DFT results

- orthorhombic CoLiN (No. 62): hybrid DFT (HSE06) calculated direct band gap 1.25 eV
- orthorhombic Mn₄Sr₄O₁₁ (No. 38): r²SCAN+U magnetic moment 0.00 μ_B/atom
- orthorhombic InOCl (No. 59): vdW-DF3-opt2 density 4.70 g/cm³, ΔE vs. competing phases -4 meV/atom [measured: density 4.64 g/cm³]
- hexagonal VKF₃ (No. 194): DFT (r2SCAN) magnetic moment 0.00 μ_B/atom
- monoclinic Ba₃Si₂O₇ (No. 5): hybrid DFT (HSE06) E_f -3.03 eV per atom
- triclinic VHgF₆ (No. 2): r²SCAN+rVV10 density 5.70 g/cm³, ΔE vs. competing phases -4 meV/atom, E_coh per atom 3.96 eV per atom
- tetragonal OsFeSr₂O₆ (No. 83): r²SCAN+U E_f -2.28 eV per atom
- rhombohedral MnCaLi₂F₆ (No. 146): DFT-PBE magnetic moment 0.00 μ_B/atom
- NbRhIr2 (P4/mmm): DFT (r2SCAN) volume per atom 14.7 Å3/atom
- cubic MnCs₂GeCl₆ (No. 225): DFT (r2SCAN) magnetic moment 0.00 μ_B/atom
- cubic SnAu₂La (No. 225): DFT (r2SCAN) density 11.48 g/cm³, ΔE vs. competing phases 42 meV/atom, E_coh per atom 4.25 eV per atom, density of states at the Fermi energy 0.38 per eV per atom
- monoclinic FeBa₂O₄ (No. 14): DFT (r2SCAN) density 5.54 g/cm³, E_coh per atom 5.31 eV per atom
- tetragonal BiMnLi (No. 129): DFT (r2SCAN) largest site-resolved magnetic moment 4.16 μ_B, magnetic polarization J 0.00 T
- Cs2ThI3Cl3 (P1): DFT (r2SCAN) density 4.16 g/cm³, ΔE vs. competing phases 9 meV/atom, E_coh per atom 3.73 eV per atom
- trigonal SrRa₂I₆ (No. 164): r²SCAN+rVV10 magnetic moment 0.00 μ_B/atom
- hexagonal TiCaGe₃O₉ (No. 188): r²SCAN+rVV10 E_f -2.36 eV per atom
- SrCa2SnO (P4/mmm): DFT (r2SCAN) G 46.1 GPa, E-modulus 109 GPa
- rhombohedral Cs₂O (No. 166): vdW-DF3-opt2 volume per atom 32.6 Å3/atom
- orthorhombic RuSnS (No. 31): DFT (r2SCAN) G 86.6 GPa, E-modulus 214 GPa
- orthorhombic GaHg₂F₅ (No. 71): DFT-PBE volume per atom 16.1 Å3/atom
- tetragonal Pd₂BiO₄ (No. 88): r²SCAN+rVV10 volume per atom 12.3 Å3/atom
- hexagonal AuSrSb (No. 194): hybrid DFT (HSE06) density 7.96 g/cm³, ΔE vs. competing phases -192 meV/atom
- triclinic K₂COS₂·2H₂O (No. 1): hybrid DFT (HSE06) calculated direct band gap 3.84 eV
- hexagonal Zn₃Cs₂As₃ (No. 189): DFT-PBE density 4.04 g/cm³, ΔE vs. competing phases 94 meV/atom, E_coh per atom 2.00 eV per atom, density of states at the Fermi energy 0.56 per eV per atom
- monoclinic AgLi₃C₄ (No. 12): hybrid DFT (HSE06) calculated electronic band gap 3.53 eV
- orthorhombic FeGe₂AsO₈ (No. 71): r²SCAN+U largest site-resolved magnetic moment 3.98 μ_B, magnetic polarization J 0.00 T, E(lowest non-FM order) − E(FM) -24 meV per magnetic atom
- trigonal NiPrTeO₆ (No. 163): DFT (r2SCAN) (remark: 4f moments left out; the magnetic order is undecided) magnetic moment 0.00 μ_B/atom
- triclinic PbSbBF₁₀ (No. 1): r²SCAN+rVV10 density 4.90 g/cm³, E_coh per atom 4.35 eV per atom
- InBr (Cmcm): G₀W₀@r²SCAN, before the exciton calculated G0W0 band gap without excitonic effects 1.82 eV
- anhydrite (CaSO₄) (No. 63): DFT (r2SCAN) E_f -2.39 eV per atom [measured: formation enthalpy -1434.1 kJ/mol (298 K, insoluble form)]
- orthorhombic MoRb₂O₄ (No. 70): DFT (r2SCAN) E_f -2.26 eV per atom [measured: MoRb2O4 (C2/m): formation enthalpy -2.2116 eV/atom]
- cubic CdEuLi₂ (No. 225): DFT (r2SCAN) G 6 GPa, E-modulus 16 GPa